amorphous SiO2 with 4.1 OH per nm², reaction [C8H17O3P]H* + RuO4 → [C8H17O3P]ORuO2(OH)* at a full inhibitor layer of octylphosphonic acid (bound by OctPO3H2 + OH* → PC8H18O3* + H2O; 4.1 per nm²), less one molecule per cell,, 1.45 nm² cell by rev-vdW-DF2//r²SCAN+rVV10 (remark: not checked against measurements; an unconfirmed saddle; one patch of a glass that a learned potential made; the reference layer relaxed to a lower form; the slab has a lower form) -> transition-state energy (relative to the separated reactants) 0.78 eV, activation barrier (from the adsorbed state) 1.26 eV
amorphous HfO2 with 6.7 OH/nm², reaction O-H* + HfCp(NMe2)3 → O-Hf(C5H5)(NMe2)2* + HNMe2 (HfCp(NMe2)3 = (cyclopentadienyl)tris(dimethylamido)hafnium) at a full inhibitor layer of butylamine (bound by BuNH2 + OH* → C4H10N* + H2O; 4.2 per nm²), less one molecule per cell,, 1.19 nm² cell by r²SCAN+rVV10 (remark: not checked against measurements; a surface atom is drawn up, over an unknown barrier; one patch of a glass that a learned potential made; the top may be a constrained point on the way into the layer) -> transition-state energy (relative to the separated reactants) 0.64 eV, shift of the transition-state energy by the inhibitor (inhibited less uninhibited surface, each at its best site) 2.37 eV
bare W(110) slab, reaction HfI4 → HfI3* + I* at a full inhibitor layer of butanethiol (bound by BuSH → C4H9* + S* + ½ H2; 2.7 per nm²), 1.48 nm² cell by rev-vdW-DF2//r²SCAN+rVV10 (remark: not checked against measurements; from a constrained structure, not a true saddle; the inhibitors move aside, over an unknown barrier; the top may be a constrained point on the way into the layer) -> transition-state energy (relative to the separated reactants) -0.08 eV, shift of the transition-state energy by the inhibitor (inhibited less uninhibited surface, each at its best site) 4.62 eV
clean (100)-oriented TiN surface, reaction [C2H3O2]* + WF6 → F* + [C2H3O2]WF5* at a full inhibitor layer of acetic acid (bound by AcOH → C2H3O2* + ½ H2; 5.6 per nm²), 1.78 nm² cell by r²SCAN+rVV10 (remark: not checked against measurements; an unconfirmed saddle) -> transition-state energy (relative to the separated reactants) -0.44 eV
bare Mo(110), reaction Mo(CO)6 → Mo(CO)5* + CO* at a full inhibitor layer of isopropanol (bound by iPrOH → C3H7O* + ½ H2; 3.9 per nm²), less one molecule per cell,, 1.54 nm² cell by rev-vdW-DF2//r²SCAN+rVV10 (remark: not checked against measurements; from a constrained structure, not a true saddle; the inhibitors move aside, over an unknown barrier) -> transition-state energy (relative to the separated reactants) -4.31 eV, shift of the transition-state energy by the inhibitor (inhibited less uninhibited surface, each at its best site) 0.31 eV
bare Ru(0001) slab, reaction Ru(EtCp)2 → C14H17Ru* + H* (by C-H scission; Ru(EtCp)2 = bis(ethylcyclopentadienyl)ruthenium) at a full inhibitor layer of methoxytrimethylsilane (bound by SiMe3(OMe) → SiC4H11O* + ½ H2; 2.5 per nm²), less one molecule per cell,, 1.57 nm² cell by rev-vdW-DF2//r²SCAN+rVV10 (remark: not checked against measurements; a higher saddle may lie on the way) -> transition-state energy (relative to the separated reactants) 0.14 eV, activation barrier (from the adsorbed state) 0.92 eV, shift of the transition-state energy by the inhibitor (inhibited less uninhibited surface, each at its best site) 1.97 eV
amorphous Al2O3 with 7.2 OH per nm², reaction Mo(CO)6 → Mo(CO)5* + CO at a full inhibitor layer of butyl(dimethylamino)dimethylsilane (bound by SiMe2(nBu)(NMe2) + H* → SiC6H15* + C2H7N; 2.7 per nm²), less one molecule per cell,, 1.11 nm² cell by HSE06-D3(BJ)//r²SCAN+rVV10 (remark: not checked against measurements; one patch of a glass that a learned potential made; the reference layer relaxed to a lower form; the slab has a lower form) -> transition-state energy (relative to the separated reactants) 1.20 eV, activation barrier (from the adsorbed state) 1.75 eV, reaction energy (from the separated reactants to the adsorbed products) 0.20 eV, reaction energy (from the separated reactants to the separated products) 0.37 eV
bare Cu(111) slab, reaction [C4H9S]* + Hf(MeCp)2Me(OMe) → Me* + [C4H9S]Hf(MeCp)2(OMe) (Hf(MeCp)2Me(OMe) = methoxo(methyl)bis(methylcyclopentadienyl)hafnium) at a full inhibitor layer of butanethiol (bound by BuSH → C4H9S* + ½ H2; 6.1 per nm²), less one molecule per cell,, 1.48 nm² cell by r²SCAN+rVV10 (remark: not checked against measurements; from a constrained structure, not a true saddle) -> transition-state energy (relative to the separated reactants) 3.45 eV, activation barrier (from the adsorbed state) 4.12 eV